{"formula": "ordered Ga0.5Al0.5P", "sg": "C2/m, #12", "case": "P = 0.5 GPa", "xc": "r2SCAN", "longest distance from Ga to its first shell of neighbours [Å]": 2.508, "change in volume [%]": -0.611}